Simulation summary

transition-state theory on ωB97M-V//r2SCAN+rVV10 predicts that the reaction O-[C3H9Si]* + Ni(dmap)2 → O-Ni(dmap)* + [C3H9Si]dmap (Ni(dmap)2 = bis(1-dimethylamino-2-propoxo)nickel) at a full inhibitor layer of (dimethylamino)trimethylsilane (bound by SiMe3(NMe2) + H* → SiC3H9* + C2H7N; 2.8 per nm²) on amorphous SiO2 with 4.1 OH per 100 Å² of surface (1.45 nm² slab cell, gas phase at 10 Pa) (remark: not checked against measurements; a higher saddle may lie on the way; crowded by its periodic images; one patch of a glass that a learned potential made; the slab has a lower form; with estimated vibrations) has a log10 of the net rate per site in s⁻¹ at 150 °C, ignoring competing reactions of -24.4, a log10 of the net rate per site in s⁻¹ at 250 °C, ignoring competing reactions of -20.7 and a log10 of the net rate per site in s⁻¹ at 350 °C, ignoring competing reactions of -18.3.
transition-state theory on optB88-vdW//r2SCAN+rVV10 predicts that the reaction O-H* + MoO2(acac)2 → O-MoO2(acac)* + Hacac (MoO2(acac)2 = bis(acetylacetonato)dioxomolybdenum) on hydroxylated monoclinic ZrO2(-111), with 4.5 bridging OH per nm² (1.33 nm² cell, gas at 10 Pa) (remark: r2SCAN+rVV10 missed its lab check on sticking probabilities; includes a rearrangement of the surface; with estimated vibrations) has an E_a(from adsorbed state, 250 °C) in the Arrhenius rate law of 0.82 eV and a log10[k(250 °C)/s⁻¹] for the adsorbed precursor state reacting of 6.4.
transition-state theory on optB88-vdW//r2SCAN+rVV10 predicts that MoCl5 adsorbed on a full inhibitor layer of acetylacetone (enol) (bound by Hacac + OH* → C5H7O2* + H2O; 2.5 per nm²) on disordered RuO2 layer on Ru(0001), with 3.8 OH per nm² (a model of ruthenium's native oxide) (1.57 nm² cell, gas at 10 Pa) (remark: not checked against measurements; its electronic state is in doubt; one patch of a glass that a learned potential made; with estimated vibrations) has a log10 of the equilibrium site occupancy (fraction of sites) by the intact molecule at 400 °C, neglecting reactions of -1.6.
transition-state theory on optB88-vdW//r2SCAN+rVV10 gives the reaction [C6H6N]* + TiBr4 → Br* + [C6H6N]TiBr3 at a full inhibitor layer of aniline (bound by aniline → C6H6N* + ½ H2; 5.4 per nm²), less one molecule per cell, on bare Cu(111) (1.48 nm² cell, gas at 10 Pa) (remark: not checked against measurements; a lower path may exist; from a constrained structure, not a true saddle; the top may be a constrained point on the way into the layer; with estimated vibrations) a log10[k(400 °C)/s⁻¹] for the adsorbed precursor state reacting of 0.6 and a log10 of the probability of reaction per gas-surface collision at 400 °C of -12.8.